Calculated properties

At the r²SCAN level, RhAuZn (#194) shows an average volume of rhodium atoms by Bader partitioning of 16.2 Å3, an average volume of gold atoms by Bader partitioning of 17.6 Å3 and an average volume of zinc atoms by Bader partitioning of 10.9 Å3.

According to r2SCAN+rVV10, PbAs2I8 (#2) has an average volume of lead atoms by Bader partitioning of 26.4 Å3, an average volume of arsenic atoms by Bader partitioning of 20.8 Å3 and an average volume of iodine atoms by Bader partitioning of 46.2 Å3.

At the r²SCAN level, Sr3SnGe3 (#63) shows an average volume of strontium atoms by Bader partitioning of 20.9 Å3, an average volume of tin atoms by Bader partitioning of 35.6 Å3 and an average volume of germanium atoms by Bader partitioning of 32.6 Å3.

According to r²SCAN, MgRh2In2 (#74) has an average volume of magnesium atoms by Bader partitioning of 6.1 Å3, an average volume of rhodium atoms by Bader partitioning of 22.9 Å3 and an average volume of indium atoms by Bader partitioning of 21.0 Å3.

At the r2SCAN+rVV10 level, Sr2YAgSe4 (#10) shows an average volume of silver atoms by Bader partitioning of 20.9 Å3, an average volume of strontium atoms by Bader partitioning of 18.9 Å3, an average volume of yttrium atoms by Bader partitioning of 15.5 Å3 and an average volume of selenium atoms by Bader partitioning of 35.2 Å3.

According to r2SCAN+U, K2ZnPu3O12 (P-1) has an average volume of potassium atoms by Bader partitioning of 23.1 Å3, an average volume of zinc atoms by Bader partitioning of 8.5 Å3, an average volume of plutonium atoms by Bader partitioning of 13.5 Å3 and an average volume of oxygen atoms by Bader partitioning of 16.2 Å3.

According to r2SCAN+rVV10, potassium amide (KNH2) (#11) has an average volume of potassium atoms by Bader partitioning of 20.7 Å3, an average volume of nitrogen atoms by Bader partitioning of 21.1 Å3 and an average volume of hydrogen atoms by Bader partitioning of 4.5 Å3.

At the r²SCAN level, K3Nb3Si2O13 (P-62c) shows an average volume of potassium atoms by Bader partitioning of 18.2 Å3, an average volume of niobium atoms by Bader partitioning of 8.9 Å3, an average volume of silicon atoms by Bader partitioning of 2.7 Å3 and an average volume of oxygen atoms by Bader partitioning of 15.0 Å3.

At the r²SCAN level, Ni14AlSb (P4/mmm) shows an average volume of nickel atoms by Bader partitioning of 11.3 Å3, an average volume of aluminum atoms by Bader partitioning of 5.6 Å3 and an average volume of antimony atoms by Bader partitioning of 15.3 Å3.

At the r2SCAN+rVV10 level, C10H10Br2Cl4N2O2U (#12) shows an average volume of nitrogen atoms by Bader partitioning of 13.0 Å3, an average volume of hydrogen atoms by Bader partitioning of 5.0 Å3, an average volume of uranium atoms by Bader partitioning of 16.0 Å3, an average volume of carbon atoms by Bader partitioning of 10.4 Å3, an average volume of oxygen atoms by Bader partitioning of 19.1 Å3 and an average volume of bromine atoms by Bader partitioning of 36.6 Å3.

At the r²SCAN level, GdCuOSe (#129) shows an average volume of gadolinium atoms by Bader partitioning of 15.4 Å3, an average volume of copper atoms by Bader partitioning of 13.3 Å3, an average volume of oxygen atoms by Bader partitioning of 12.3 Å3 and an average volume of selenium atoms by Bader partitioning of 25.7 Å3.

According to r2SCAN+rVV10, WSe6AtCl6 (#2) has an average volume of tungsten atoms by Bader partitioning of 11.6 Å3, an average volume of selenium atoms by Bader partitioning of 27.1 Å3, an average volume of astatine atoms by Bader partitioning of 43.5 Å3 and an average volume of chlorine atoms by Bader partitioning of 28.6 Å3.